Calculated properties

When La2MgGeO6 (space group R-3) (temperature: 300, mass of: O, mass: 4.0) is calculated with Boltzmann equation in r2SCAN, with O's mass set to 4, the average lattice thermal conductivity at 300 K (BTE, r2SCAN) with the atomic mass of one element changed is 6.74 W m-1 K-1, the lattice thermal conductivity along the most conductive direction at 300 K (BTE, r2SCAN, atomic mass of one element changed) is 7.94 W m-1 K-1, the lattice thermal conductivity along the least conductive direction at 300 K (BTE, r2SCAN, one element's atomic mass modified) is 6.14 W m-1 K-1, the ratio of κph along the most conductive direction to that along the least conductive at 300 K with one element assigned a different mass (Boltzmann transport, r²SCAN meta-GGA) is 1.29, the r2SCAN BTE isotope-pure κph at T = 300 K, averaged over directions, with one element assigned a different mass is 6.82 W m-1 K-1 and the r²SCAN BTE mode-averaged phonon linewidth normalized by frequency at 300 K with mass substitution on one element is 2.25 %. We ran an optimally tuned hybrid with spin-orbit coupling on Na6SrBr8 (space group #225) and found that its calculated band gap is 7.38 eV. We ran r2SCAN+rVV10 on Zr3SiO8(110) surface (space group #121) and found that its E_surf is 1.73 J m⁻². When Ta2Si (space group I4/mcm) is calculated with r2SCAN, for the best-conducting or the mean polarisation (remark: above a zero of ε1 at 1.58 eV that is too damped to count), the Epl of the lowest plasmon mode (best-conducting or average polarization) is 21.60 eV. When I-Cu2WSe4 is calculated with r2SCAN+rVV10, the r2SCAN-BTE phonon thermal conductivity at 300 K, maximised over all directions is 6.25 W m-1 K-1. When Y3Ni3Sb4 (space group I-43d) is calculated with Meep, on r2SCAN+rVV10, the WGP extinction ratio at 365 nm is 36.4 dB and the 365 nm transmittance as a wire-grid polarizer is 64 %. When Ba3Ir (space group #193) is calculated with Meep, on r2SCAN, the contrast of the reticle's dense line/space pattern is 96.2 % and the mask ΔBF between two pitches is 16.3 nm. When LiTiPt2 (space group I4/mmm) is calculated with r2SCAN meta-GGA, the magnetic moment per atom is 0.00 μ_B/atom. When Tl2TiO3 (space group #62) is calculated with r2SCAN's bands fitted to HSE06's (with spin-orbit coupling), the Eg of the adopted band structure in HSE06 with spin-orbit interaction is 2.70 eV. When Bi3GaSe6 (space group R3m) is calculated with HSE06 hybrid DFT, the calculated band gap is 0.64 eV. When AgScO2(10-10) surface (space group #194) is calculated with r2SCAN meta-GGA, the E_surf is 0.89 J m⁻². We ran r2SCAN+rVV10 on Hg3BeTe4 (space group I-42m) and found that its rigidity modulus is 18 GPa and its Young's modulus is 47 GPa. We ran r2SCAN+rVV10 on ZnSiBi2(110) surface (space group #122) and found that its electron work function is 4.35 eV. When CaCrO3 (space group Pnma) is calculated with r2SCAN+U, the E_f is -2.64 eV per atom. When CuZn2GaTe4 (space group I-42m) is calculated with r2SCAN meta-GGA, the E_f is -0.45 eV per atom. When the (100) surface of LiP (space group P21/c) is calculated with r2SCAN meta-GGA, the valence band maximum below the vacuum level is 3.70 eV. We ran strained cells' stresses (r2SCAN+rVV10) on Ga4Te3 (space group #58) and found that its P-wave modulus M as provided to AMSET is 69 GPa. We ran r2SCAN+DMFT at 600 K with a fixed double counting, paramagnetic, with an assumed rate for phonons on Fe4Ni5 (space group #139) (double counting: fixed, bands: r2scan, kelvin: 600) and found that its electrical resistivity at 600 K from dynamical mean-field theory is 78 μΩ·cm and its thermopower at 600 K from DMFT is 4 μV K⁻¹. When HfGeS (space group P4/nmm) is calculated with r2SCAN, for the best-conducting or the mean polarisation (remark: above a zero of ε1 at 1.19 eV that is too damped to count), the Epl of the lowest plasmon mode (best-conducting or average polarization) is 20.02 eV. When the (010) surface of Al9Si2O16(BO3) (space group Cm) is calculated with r2SCAN meta-GGA, the E_surf is 2.04 J m⁻². We ran r2SCAN meta-GGA on Fe13Ge2(310) surface (space group #12) and found that its electron work function is 3.98 eV. When MgCrTi(PO4)3 (space group #161) is calculated with Boltzmann equation in r2SCAN+U, the proportion of κ_lat due to intermode phonon tunnelling at 300 K (Boltzmann transport, r²SCAN+U) is 18.73 % and the mode-averaged phonon linewidth normalized by frequency at 300 K in r2SCAN with a Hubbard U correction is 2.3 %. When the (31-1) surface of Mg7Pd2Ga2 (space group C2/m) is calculated with r2SCAN meta-GGA, the electron work function is 3.88 eV. We ran r2SCAN+U on huntite-type LaFe3(BO3)4 and found that its E_f is -2.50 eV per atom.